## Sr2CuSbO6 (space group Fm-3m), +2% uniaxial strain along [001], other dimensions held
DFT (PBEsol) results
DOS within ~0.2 eV of E_F: 0.348 states/eV per atom
maximum local spin moment: 0.000 μ_B
ΔE vs. the undeformed cell: 2.110 meV per atom
σ (uniaxial, tension positive): 2.910 GPa